Simulation summary

With HSE06@PBE, we obtain for the (0001) surface of alpha-Ga2O3 in R-3c (9.0 Å film) an ionization energy of 8.28 eV.

Calculations on the (001) surface of alpha-MgH2 in P42/mnm (15.0 Å film) with GGA-PBE yield an ionization energy of 5.43 eV.

Calculations on the (100) monoclinic ordered GeS<sub>0.75</sub>Se<sub>1.25</sub> surface in C2 (5.1 Å film) with GGA-PBE yield an ionization energy of 5.69 eV.

Calculations on a sheet of Ba3CaBi4S8F4 with HSE06@PBE (remark: doubtful) yield an ionization energy of 5.32 eV.

With GGA-PBEsol, we obtain for the (10-11) surface of alpha-Al2O3 in R-3c (9.9 Å film) an ionization energy of 7.15 eV.

Calculations on the (0001) alpha-quartz GeO<sub>2</sub> surface in P3<sub>1</sub>21 (11.5 Å film) with GGA-PBE yield an ionization energy of 8.30 eV.

With rev-vdW-DF2, we obtain for a 2D sheet of rhombohedral GeSb<sub>2</sub>Se<sub>2</sub>Te<sub>2</sub> in R3m (2 layers) (remark: doubtful) an ionization energy of 5.77 eV.

With GGA-PBE, we obtain for the (11-20) trigonal MgHgZn<sub>2</sub>O<sub>4</sub> surface in P3m1 (6.7 Å film) an ionization energy of 5.72 eV.

Calculations on the (11-20) trigonal InGaPSb surface in P3m1 (4.2 Å film) with GGA-PBEsol yield an ionization energy of 5.34 eV.

Calculations on the (111) α-Sn surface in Fd-3m (7.6 Å film, hydrogen-capped) with r²SCAN yield an ionization energy of 4.81 eV.

Calculations on the (100) tetragonal ordered AlP<sub>0.2</sub>As<sub>0.8</sub> surface in I-4 (17.8 Å film) with GGA-PBE yield an ionization energy of 4.80 eV.

Calculations on a 2D sheet of 1T-SnSe<sub>2</sub> (2 layers) with PBE+D3(BJ) yield an ionization energy of 5.93 eV.

With GGA-PBE, we obtain for a neutral S vacancy in a sheet of WSTe (36-atom cell) (remark: doubtful) an ionization energy of 4.12 eV.

With r²SCAN, we obtain for the (0001) beta-Si<sub>3</sub>N<sub>4</sub> surface (7.3 Å film) an ionization energy of 6.02 eV.

Calculations on the (11-20) wurtzite CuCl surface in P6<sub>3</sub>mc (5.6 Å film) with HSE yield an ionization energy of 6.66 eV.

With PW91, we obtain for the (010) orthorhombic Si<sub>3</sub>Ge<sub>2</sub>Sn surface in Imm2 (6.0 Å film, hydrogen-capped) an ionization energy of 4.58 eV.